Calculated properties

revPBE predicts that a germanium dopant on a silicon site in Co3NiSi8 [Pm-3m] (1 in every 16 substituted) (remark: doubtful: it includes the strain energy of another functional's geometry) has a substitution energy of 0.80 eV. DFT-LDA gives a freestanding sheet of ordered Cd0.5Zn0.5Cl2 [C2/m] (2 ML) an ionization potential (IP) of 8.09 eV. DFT (PBEsol) predicts that a thin film exposing the (101) face of MoNi (≈11-Å-thick layer, film plane {111} in the underlying cubic frame, outermost Ni exchanged for Ag) has a density of states N(E) averaged over approximately EF ± 0.2 eV of 1.115 states/eV per atom. r2SCAN meta-GGA predicts that a neutral missing carbon atom (site 7 of 7) in Sn2Si6C7Ge [P3m1] (48 atoms per supercell) has a density of states N(E) averaged over approximately EF ± 0.4 eV of 0.170 states/eV per atom. PBEsol+D3 predicts that CuSnO2 [P4mm] has a density of states N(E) averaged over approximately EF ± 0.2 eV of 0.443 states/eV per atom and a mean magnitude of the group velocity on the Fermi surface of 3.235 10⁵ m/s. DFT (PBEsol) gives N substituting for C (next to 4 Si) in HfSiC2 [P3m1] (6.25% N) (remark: doubtful) a total magnetic moment per cell of 0.000 μB and a largest single-site spin moment (m_max) of 0.000 μB. r2SCAN meta-GGA predicts that a neutral Si vacancy (4-fold site) in LaIrSi3 [I4mm] (25-atom cell, from the pure elements) (remark: doubtful: it includes the strain energy of another functional's geometry) has a ΔEf of 2.07 eV. DFT (PBEsol) gives neutral carbon in an interstitial position in V6O7F5 [Amm2] (36 atoms per supercell) a density of states N(E) averaged over approximately EF ± 0.4 eV of 0.502 states/eV per atom, a DOS spin polarization near EF of 89.60 %, a total magnetic moment per cell of 20 μB and a largest single-site spin moment (m_max) of 1.564 μB. r2SCAN meta-GGA gives a (100)-oriented monoclinic Ga2O3 surface (film thickness 11.9 Å) (remark: doubtful: it includes the strain energy of another functional's geometry) a surface energy per unit area of 0.71 J/m². MACE-MPA-0+D3(BJ) (machine-learned potential) gives ordered Hf0.5Zr0.5GeO4 [I-4m2] a formation energy per atom of -2.78 eV per atom. DFT-LDA gives the (100) surface of MnCoSi [Pnma] (8.4 Å film) a computed E_gap of 0.00 eV. r2SCAN+D3(BJ) predicts that a (100)-oriented ordered Hf0.5Zr0.5O2 surface [Pmmn] (film thickness 5.4 Å) has an ionization potential (IP) of 4.93 eV. PET-OMat-S (machine-learned potential) gives an arsenic dopant on a tellurium site (site 3 of 6) in Bi3SbTe6 [Cm] (1 in every 18 substituted) (remark: doubtful: it includes the strain energy of another functional's geometry) a substitution energy of 0.84 eV. rSCAN gives a neutral aluminum antisite on the gallium site in Ga2BAl3N6 [P31m] (36-atom supercell, referenced to the pure elements) (remark: doubtful: it includes the strain energy of another functional's geometry) a ΔEf of -1.89 eV. DFT (PBEsol) predicts that KBi2 [Fd-3m] has an a-axis lattice constant of 9.392 Å. Experimentally, it has a = 9.519 Å (cubic). r2SCAN meta-GGA predicts that a neutral Al-on-Ir antisite in IrRh2Al3 [Cmmm] (24-atom cell, from the pure elements) (remark: doubtful: it includes the strain energy of another functional's geometry) has a ΔEf of 2.52 eV. r2SCAN+rVV10 gives a (010)-oriented Ge2Sb2Te5 surface [Cm] (film thickness 12.0 Å) a computed E_gap of 0.61 eV. Experiment gives Ge2Sb2Te5 (hexagonal) an optical gap of 0.5 eV (degenerate p-type, Burstein-Moss shifted). PBE+D3(BJ) gives a phosphorus dopant on a sulfur site (next to 3 Mo) in ordered W0.5Mo0.5S2 [P-6m2] (x_P = 25%) (remark: doubtful) a total magnetic moment per cell of 0.111 μB and a largest single-site spin moment (m_max) of 0.063 μB. HSE06 hybrid DFT gives In6Te4SeS [Cm] a computed E_gap of 0.93 eV. MACE-MPA-0 (machine-learned potential) predicts that ordered Cd0.4Hg0.2Zn0.4Te [Cm] has a G_Hill of 15.12 GPa, a polycrystalline Young's modulus (Hill) of 40.02 GPa, a highest phonon frequency at q = 0 for the cell used in the calculation of 166.0 1/cm, a mixing enthalpy with respect to Imm2 Cd3Zn2Te5 and Imm2 Hg3Zn2Te5 of 0.675 meV atom⁻¹, a polycrystalline Poisson's ratio ν (Hill average) of 0.324 and a longitudinal wave speed cL in a polycrystal of 3.147 km/s. DFT (PBE) gives a (010)-oriented Ta6CN5 surface [Amm2] (film thickness 13.7 Å) a work function φ of 4.57 eV. DFT (PBE) predicts that a neutral missing oxygen atom (next to 2 Ti and 1 Zr) in ordered Zr0.5Ti0.5O2 [I-4m2] (-1% biaxial strain in the (001) plane, 30-atom supercell) (remark: doubtful: the moment doesn't fit the electron count, so bands are partly filled on this k-mesh) has a total magnetic moment per cell of 1.111 μB and a largest single-site spin moment (m_max) of 0.387 μB. DFT (PBE) gives Fe3Pt3Sb2As [P-6] a computed E_gap of 0.00 eV. HSE06@PBE predicts that the (010) surface of AlGaAs2 [Cm] (6.0 Å film) has a computed minimum direct band gap of 1.997 eV. DFT (PBE) gives a (001)-oriented B20 FeSi surface (film thickness 8.8 Å) (remark: doubtful: it includes the strain energy of another functional's geometry) a surface energy per unit area of 2.40 J/m². DFT (PBEsol) gives a (110)-oriented MnAu4 surface [I4/m] (film thickness 9.1 Å) a work function φ of 5.02 eV. HSEsol gives a (11-20)-oriented ordered AlP0.5As0.5 surface [R3m] (film thickness 7.9 Å) a computed minimum direct band gap of 2.188 eV. DFT (PBEsol) gives the (010) surface of Pb2ZrTiO6 [Amm2] (16.0 Å film) an ionization potential (IP) of 5.49 eV. HSE06@PBE predicts that a neutral O vacancy (next to 2 Ga and 1 In) in InGa2AlO6 [Cm] (30-atom cell) has a computed largest eigenvalue gap in the neighborhood of the Fermi level of 2.862 eV and a computed E_gap (HOMO-LUMO) of 2.862 eV. PET-MAD-S 1.6+D3(BJ) (machine-learned potential) gives a sheet of InBr3 [C2/m] (1 layer) an energy of cleavage of 0.21 J/m². DFT (PBEsol) gives TiMoGeSi3 [C2] a formation energy per atom of -0.53 eV per atom. DFT (PBE) predicts that MnFePdNi [Ama2] has an a-axis lattice constant of 4.315 Å, a b lattice parameter of 9.037 Å, a c-axis length of 5.427 Å, a D_calc of 8.659 g/cc, an average nearest-neighbour interatomic distance of 2.577 Å and a minimum nearest-neighbour distance of 2.558 Å.